Calculated properties

Calculations on In3TiSn2O6 [C2/m] with DFT-PBEsol yield a compression modulus of 114 GPa.